ordered Ga0.75Al0.25P (space group P-43m, #215), copper in an interstitial position, ordered alloy by r²SCAN => Q_Bader(Cu), q = +1 0.32 e, Q_Bader(Cu), q = 0 0.20 e